AlVNb2O8 (Cm) was studied in PBEsol+DMFT, where its largest lasting magnetic moment of any d shell in the paramagnetic regime equals 1.903 Bohr magnetons and its max. d-shell μ_inst equals 2.132 Bohr magnetons.

Within HSE, AgAlTe2 (Pmn21) is found to have a formation energy per atom of -0.41 eV atom⁻¹.

Within r²SCAN, a thin (001)-oriented layer of AlSn4 (around 13 angstroms thick, outermost tin swapped out for indium) is found to have a work function Φ of 3.95 eV.

Within GGA-PBEsol, Ga3NAsSb (Imm2) is found to have a formation energy per atom of 0.00 eV atom⁻¹.

Within r²SCAN, a Li_Fe center in FeB (Cmcm) (1 of 12 replaced) is found to have a DOS within ~0.4 eV of EF of 0.441 states/eV per atom, a spin polarization around the Fermi energy of -42.23 %, a M_tot per cell of 20.21 Bohr magnetons and a maximum site-projected spin moment of 2.174 Bohr magnetons.

Within r²SCAN, a neutral Sc-on-Zn antisite in ScHfZn2 (P4/mmm) (32-atom cell) is found to have a DOS within ~0.4 eV of EF of 0.804 states/eV per atom.

Within DFT-LDA, a neutral V_Ta center in TaSe2H (R3m) (supercell of 28 atoms) (remark: doubtful) is found to have a M_tot per cell of 0.326 Bohr magnetons and a maximum site-projected spin moment of 0.052 Bohr magnetons.

Within HISS, a Pd_Ni center in NiCu2O4 (Fddd) (1 of 4 replaced) is found to have a M_tot per cell of 8 Bohr magnetons and a maximum site-projected spin moment of 2.094 Bohr magnetons.